Simulation summary

* alpha-trisilicon tetranitride, substitutional Al impurity at the Si site (site 2 of 2), 1 in 12: PBEsol (remark: doubtful) cell spin magnetic moment 0.467 Bohr magnetons, highest spin moment of any atom 0.059 Bohr magnetons
* Ta2NbVO10 (Pm, monoclinic), substitutional N impurity at the O site (site 9 of 10), 5% N: PBE cell spin magnetic moment 1 Bohr magnetons, highest spin moment of any atom 0.811 Bohr magnetons
* GaAl2Sb2As (P3m1, trigonal), neutral interstitial Ga, 24-atom cell: PBEsol+D3(BJ) (remark: doubtful) cell spin magnetic moment 0.000 Bohr magnetons, highest spin moment of any atom 0.000 Bohr magnetons
* MgMn2Te3 (P-3m1, trigonal), substitutional Bi impurity at the Mn site (next to 1 Mg, 1 Mn and 6 Te), 1 in 12: PBE (remark: doubtful: the moment doesn't fit the electron count, so bands are partly filled on this k-mesh) cell spin magnetic moment 4.255 Bohr magnetons, highest spin moment of any atom 4.259 Bohr magnetons
* HfSi2N4 (Pm, monoclinic), neutral N vacancy (site 2 of 8), 28-atom cell: rSCAN (remark: doubtful) cell spin magnetic moment 1 Bohr magnetons
* tungsten sulfide selenide (WSeS), substitutional As impurity at the Se site in a sheet, 14.3% As: PBEsol (remark: doubtful) cell spin magnetic moment 0.321 Bohr magnetons, highest spin moment of any atom 0.027 Bohr magnetons
* SiGe3 (P-6m2, hexagonal), neutral Ge vacancy (site 1 of 3), 32-atom cell: PBEsol (remark: doubtful) cell spin magnetic moment 0.330 Bohr magnetons, highest spin moment of any atom 0.024 Bohr magnetons
* tetragonal strontium titanium trioxide, neutral Ti vacancy, 40-atom cell: PBE (remark: doubtful: the moment doesn't fit the electron count, so bands are partly filled on this k-mesh) cell spin magnetic moment 2.642 Bohr magnetons, highest spin moment of any atom 0.350 Bohr magnetons
* CdZnSeTe (R3m, rhombohedral), substitutional Sb impurity at the Zn site, 1 in 7: LDA (remark: doubtful: the moment doesn't fit the electron count, so bands are partly filled on this k-mesh) cell spin magnetic moment 0.749 Bohr magnetons, highest spin moment of any atom 0.424 Bohr magnetons
* GeSi2N4 (Pm), neutral Ge vacancy (site 1 of 2), 42-atom cell: RPBE+D3 (remark: doubtful: the moment doesn't fit the electron count, so bands are partly filled on this k-mesh) cell spin magnetic moment 3.84 Bohr magnetons, highest spin moment of any atom 0.726 Bohr magnetons
* SbBN2 (P-3m1, trigonal), substitutional O impurity at the N site (next to 3 Sb), 1 in 16: LDA (remark: doubtful) cell spin magnetic moment 0.000 Bohr magnetons, highest spin moment of any atom 0.000 Bohr magnetons
* In3GaSe4 (P3m1, trigonal), substitutional Sn impurity at the Ga site, 1 in 4: PBE+D3(BJ) (remark: doubtful: the moment doesn't fit the electron count, so bands are partly filled on this k-mesh) cell spin magnetic moment 0.556 Bohr magnetons, highest spin moment of any atom 0.077 Bohr magnetons
* CdScInO4 (R3m), neutral In vacancy, 28-atom cell: PW91 cell spin magnetic moment 3 Bohr magnetons, highest spin moment of any atom 0.516 Bohr magnetons
* Zn4S3Se (P3m1, trigonal), neutral Zn vacancy (site 1 of 4), 32-atom cell: PBEsol+D3(BJ) (remark: doubtful) cell spin magnetic moment 0.354 Bohr magnetons, highest spin moment of any atom 0.085 Bohr magnetons
* Tl3AsO4 (P63), Si substituting for As, 1 in 4: PBEsol (remark: doubtful) cell spin magnetic moment 0.328 Bohr magnetons, highest spin moment of any atom 0.033 Bohr magnetons
* TiSnSi2O8 (Immm, orthorhombic), substitutional Sb impurity at the Si site, 1 in 6: PBE (remark: doubtful) cell spin magnetic moment 0.333 Bohr magnetons, highest spin moment of any atom 0.157 Bohr magnetons
* WMo3Se8 (Pmm2, orthorhombic), neutral Se antisite on the Mo site (site 1 of 3), 24-atom cell: r2SCAN+rVV10 cell spin magnetic moment 1.974 Bohr magnetons, highest spin moment of any atom 0.941 Bohr magnetons
* Hf2TiVO8 (P1, triclinic), neutral vanadium antisite on the Hf site (site 2 of 2), 36-atom cell: PBEsol (remark: doubtful: it relaxed to a cell whose proportions differ from the given one's by over 8%) cell spin magnetic moment 4 Bohr magnetons, highest spin moment of any atom 0.737 Bohr magnetons
* germanium(II) sulfide (GeS), substitutional Cl impurity at the S site in a sheet, 1 in 16: PBEsol (remark: doubtful) cell spin magnetic moment 0.496 Bohr magnetons, highest spin moment of any atom 0.054 Bohr magnetons
* YSc2InN4 (I4/mmm, tetragonal), neutral Y vacancy, 32-atom cell: WC (remark: doubtful: the moment doesn't fit the electron count, so bands are partly filled on this k-mesh) cell spin magnetic moment 1.986 Bohr magnetons, highest spin moment of any atom 0.390 Bohr magnetons
* antifluorite dimagnesium germanide (Fm-3m, cubic), neutral B interstitial, 24-atom cell: AM05 (remark: doubtful) cell spin magnetic moment 0.004 Bohr magnetons, highest spin moment of any atom 0.002 Bohr magnetons
* WMo3S6Se2 (P3m1, trigonal), substitutional P impurity at the Se site (next to 3 Mo), 16.7% P: PBE (remark: doubtful) cell spin magnetic moment 0.248 Bohr magnetons, highest spin moment of any atom 0.056 Bohr magnetons
* Al2TeSe (P3m1), Sb substituting for Te (site 1 of 2), 1 in 8: r2SCAN+D3(BJ) (remark: doubtful) cell spin magnetic moment 0.333 Bohr magnetons, highest spin moment of any atom 0.027 Bohr magnetons
* lanthanum orthotantalate (LaTaO4) (Cmc21, orthorhombic), substitutional N impurity at the O site (site 1 of 4), 12.5% N: PBEsol cell spin magnetic moment 1 Bohr magnetons, highest spin moment of any atom 0.260 Bohr magnetons